the reaction CH3CO* → CH3C* + O* on Mo(111) by r²SCAN+rVV10//rev-vdW-DF2 (remark: the same calculation in rev-vdW-DF2 missed its lab check) -> activation barrier from the adsorbed reactant 0.39 eV
reaction Ru(C6H6)(chd)* → Ru(chd)* + C6H6* on Ru(0001) precovered with 10.1 H per nm², 1.59 nm² cell, chd: 1,3-cyclohexadiene by optB88-vdW//rev-vdW-DF2 (remark: the same calculation in rev-vdW-DF2 missed its lab check on clean surfaces' barriers; the search may have missed a lower arrangement of the layer; the path may rise further; only an estimate, as no saddle converged) -> activation barrier from the adsorbed reactant 0.74 eV